First-principles data

Q: What does r2SCAN+rVV10 give for RuRhZnSn (F-43m, #216)?
A: The formation energy is -0.4 eV per atom.

Q: What does DFT-PBEsol give for RbHgSbSe3 (P21/c, #14)?
A: The formation energy is -0.5 eV per atom.

Task: estimate the DFT-r2SCAN result for Cu2ZnIn2Se4S (Cm, #8).
Answer: formation energy -0.6 eV per atom

Task: estimate the DFT-r2SCAN result for W4MoC5 (P-6m2, #187).
Answer: formation energy -0.2 eV per atom

Q: What does DFT (LDA) give for RuNiGaAl (Pmmm, #47) (remark: doubtful: it includes the strain energy of another functional's geometry)?
A: The formation energy is -0.6 eV per atom.

Q: What does SCAN+rVV10 give for HfZr2Ti2N5 (Immm) (remark: doubtful: it includes the strain energy of another functional's geometry)?
A: The formation energy is -2.0 eV per atom.

Q: What does MS-B86bl give for Hf3TiTe8 (R-3m, #166) (remark: doubtful: it includes the strain energy of another functional's geometry)?
A: The formation energy is -0.8 eV per atom.

Task: estimate the r2SCAN+D3(BJ) result for a sheet of Fe2NiTe2 (Ibam) (1 layer).
Answer: formation energy 0.0 eV per atom